Computed values

When a neutral Tl vacancy (V_Tl) in CsLiTlBi (R3m, rhombohedral) (32-atom cell, from the pure elements) is calculated with r2SCAN, the ΔE_f is 0.82 eV.
When a neutral Te interstitial in Sb6SSe3Te5 (P1) (30-atom cell, from the pure elements) is calculated with HSE06+D3(BJ) (remark: doubtful: it includes the strain energy of another functional's geometry), the ΔE_f is 0.91 eV.
When a neutral In-on-Ti antisite (In_Ti) (next to 2 In and 10 Ti) in Ti5In (P-62m, hexagonal) (36-atom cell, In-rich) is calculated with PBEsol, the ΔE_f is -0.45 eV.
We ran BEEF-vdW on a neutral Ag-on-Au antisite (Ag_Au) (next to 8 Au and 4 Cu) in Au5Ag2Cu (C2/m, monoclinic) (32-atom cell, from the pure elements) (remark: doubtful: it includes the strain energy of another functional's geometry) and found that its ΔE_f is -0.05 eV.
When a neutral Si vacancy (V_Si) (site 4 of 9) in Sn7Si9 (Cm, monoclinic) (48-atom cell, Si-rich) is calculated with r2SCAN (remark: doubtful: a label or description may not fit the structure that was computed), the ΔE_f is -0.16 eV.
We ran PBEsol on a neutral Zn vacancy (V_Zn) (site 1 of 2) in CdHgZnSe3 (P1, triclinic) (24-atom cell, from the pure elements) and found that its ΔE_f is 2.89 eV.
When a neutral Y vacancy (V_Y) (site 1 of 3) in Y5HfN6 (C2/m, monoclinic) (36-atom cell, from the pure elements) is calculated with r2SCAN, the ΔE_f is 4.62 eV.
We ran HSE06 on a neutral Se-on-Te antisite (Se_Te) (site 3 of 4) in Ge7SSe2Te4 (Cm, monoclinic) (42-atom cell, from the pure elements) (remark: doubtful: it includes the strain energy of another functional's geometry) and found that its ΔE_f is -0.20 eV.
When a neutral Se vacancy (V_Se) (next to 3 Ga and 3 In) in In4GaTe3Se2 (Cm, monoclinic) (30-atom cell, from the pure elements) is calculated with vdW-DF-cx (remark: doubtful: it includes the strain energy of another functional's geometry), the ΔE_f is 1.33 eV.
When a neutral Te vacancy (site 2 of 3) in Y6GaTe5 (C2/m) (36-atom cell, from the pure elements) is calculated with mBEEF (remark: doubtful: it includes the strain energy of another functional's geometry), the ΔE_f is 3.79 eV.
When a neutral Si vacancy (V_Si) (next to 1 Ni, 3 Si and 3 Ti) in TiNi2Si6 (P-3m1, trigonal) (36-atom cell, from the pure elements) is calculated with PET-OMat-S (machine-learned potential), the ΔE_f is 1.50 eV.
When a neutral Ru vacancy (V_Ru) (site 2 of 3) in Ta2Ru5Al3 (P-1, triclinic) (30-atom cell, from the pure elements) is calculated with r2SCAN+SOC (remark: doubtful: it includes the strain energy of another functional's geometry), the ΔE_f is 2.82 eV.
We ran PBEsol+D3 on a neutral Al-on-P antisite (Al_P) (next to 4 Al) in GaAl5P2As4 (P3m1, trigonal) (48-atom cell, from the pure elements) (remark: doubtful: it includes the strain energy of another functional's geometry) and found that its ΔE_f is 3.80 eV.
We ran LDA on a neutral Si-on-Ir antisite (Si_Ir) in IrNiGe2Si2 (R-3m, rhombohedral) (24-atom cell, from the pure elements) (remark: doubtful: it includes the strain energy of another functional's geometry) and found that its ΔE_f is 1.68 eV.
We ran PBEsol on a neutral N vacancy (V_N) (site 1 of 5) in Ga8N7P (Cm, monoclinic) (32-atom cell, from the pure elements) and found that its ΔE_f is 2.73 eV.
We ran rVV10 on a neutral Sb-on-As antisite (Sb_As) in Al4AsSb3 (P3m1, trigonal) (72-atom cell, from the pure elements) (remark: doubtful: it includes the strain energy of another functional's geometry) and found that its ΔE_f is 0.58 eV.
We ran LDA on a neutral Ti vacancy (Vac_Ti) in TiV2NiSi2 (R-3m, rhombohedral) (24-atom cell, from the pure elements) (remark: doubtful: it includes the strain energy of another functional's geometry) and found that its ΔE_f is 4.21 eV.
We ran TPSS on a neutral Pt-on-Si antisite in YPtSi (Pnma) (24-atom cell, from the pure elements) (remark: doubtful: it includes the strain energy of another functional's geometry) and found that its ΔE_f is 0.50 eV.
When a neutral Zn-on-Cd antisite in CdHgZn2Te4 (Pmm2) (32-atom cell, from the pure elements) is calculated with PET-MAD-S 1.6 (machine-learned potential), the ΔE_f is 0.00 eV.
We ran AM05 on a neutral N vacancy (site 1 of 2) in In8N3As5 (I-4m2) (32-atom cell, from the pure elements) (remark: doubtful: it includes the strain energy of another functional's geometry) and found that its ΔE_f is 0.64 eV.
When a neutral Sn vacancy (site 1 of 4) in a sheet of MgSn4ZnO6 (36-atom cell, from the pure elements) is calculated with PBEsol, the ΔE_f is 2.81 eV.
When a neutral Ca vacancy (V_Ca) (12-fold site) in Ca5Ag (C2/m, monoclinic) (36-atom cell, Ca-rich) is calculated with optB88-vdW (remark: doubtful: it includes the strain energy of another functional's geometry), the ΔE_f is 1.42 eV.
We ran SevenNet-l3i5 (machine-learned potential) on a neutral P vacancy (V_P) (site 5 of 5) in Ba2P7Br (P21/m, monoclinic) (40-atom cell, from the pure elements) and found that its ΔE_f is 1.05 eV.
When a neutral W vacancy (site 1 of 2) in TaNbW2S8 (P3m1) (36-atom cell, from the pure elements) is calculated with rVV10, the ΔE_f is 4.83 eV.